We ran rev-vdW-DF2 on subsurface N_i in Mo(110) (the most weakly bound atom of an adsorbed layer of 10.7 N atoms/nm² (6 per cell), with the others left on the surface, most stable site up to 2.15 Å deep) (remark: this method missed its lab check on pure metals) and found that its ΔE relative to on-surface N is -0.36 eV.